Computed values

AuCuIn2O4 in P-6m2, at 4 GPa | PET-OMAD-S (machine-learned potential) | volume: 13.7 Å³/atom